Calculated properties

Cd2Hg3Te5 (R3m, No. 160), -1% isotropic strain within the (0001) plane by r²SCAN -> lowest optical-branch frequency at the BZ center (negative for an imaginary mode) 16.16 1/cm
C15 NbCr2, +0.8% uniaxial deformation along [001] by r²SCAN -> lowest optical-branch frequency at the BZ center (negative for an imaginary mode) 194.2 1/cm
Ca2TaN3 (C2/c, No. 15) by PET-OMat-S+D3(BJ) (machine-learned potential) -> lowest optical-branch frequency at the BZ center (negative for an imaginary mode) 104.1 1/cm
anti-CdI2-type Ta2C, applied [11-20]–[1-100] shear of +2.4% by HSE -> lowest optical-branch frequency at the BZ center (negative for an imaginary mode) 126.4 1/cm
ScMoSnN (P-6m2, No. 187) by GGA-PBEsol -> lowest optical-branch frequency at the BZ center (negative for an imaginary mode) 68.33 1/cm, basal-plane resistivity due to electron-phonon scattering at 300 K 19.01 uOhm cm, phonon resistivity ρph parallel to c at T = 300 K 564.8 uOhm cm, electron-phonon interaction constant lambda 0.445, electron mean free path (EMFP) at 300 K 8.184 nm
TiRhCuSn (F-43m, No. 216) by BEEF-vdW -> lowest optical-branch frequency at the BZ center (negative for an imaginary mode) 108.9 1/cm
SnMo2S5Se (Cm), -2% biaxial strain in the (001) plane by rVV10 -> lowest optical-branch frequency at the BZ center (negative for an imaginary mode) 73.85 1/cm
In3GaAlN5 (R3m, No. 160), +3% (10-10) biaxial strain, out-of-plane dimension fixed by r²SCAN -> lowest optical-branch frequency at the BZ center (negative for an imaginary mode) 61.15 1/cm
CaAg2In (Fm-3m, No. 225), 4.5 GPa by DFT-LDA -> lowest optical-branch frequency at the BZ center (negative for an imaginary mode) 95.40 1/cm
Y3InN (Pm-3m, No. 221) by GGA-PBEsol -> lowest optical-branch frequency at the BZ center (negative for an imaginary mode) 114.0 1/cm, electron-phonon interaction constant lambda 0.197, electron mean free path (EMFP) at 300 K 10.70 nm
SrHfV2O8 (C2/m, No. 12), +1.5% uniaxial deformation along [001] by GGA-PBEsol -> lowest optical-branch frequency at the BZ center (negative for an imaginary mode) 33.68 1/cm, mean electronic dielectric constant ε∞ 3.860, long-wavelength refractive index n∞ averaged over polarisation directions 1.965
Pb5SeTe4 (C2/m, No. 12), +1% isotropic strain within the (010) plane by GGA-PBEsol -> lowest optical-branch frequency at the BZ center (negative for an imaginary mode) 27.24 1/cm
In4P3N (Cm, No. 8) by r²SCAN -> lowest optical-branch frequency at the BZ center (negative for an imaginary mode) 50.74 1/cm
CuAlGe2O6 (R3, No. 146), 8 GPa by r²SCAN -> lowest optical-branch frequency at the BZ center (negative for an imaginary mode) 118.7 1/cm
Zr6Zn2AlIn3 (I4mm, No. 107) by GGA-PBEsol -> lowest optical-branch frequency at the BZ center (negative for an imaginary mode) 79.60 1/cm
GaO (Immm, No. 71) by GGA-PBEsol -> lowest optical-branch frequency at the BZ center (negative for an imaginary mode) 151.0 1/cm, κl,avg (300 K) 15.39 W/(m·K), orientation-averaged phonon thermal conductivity at 300 K for isotopically pure material 15.49 W/(m·K)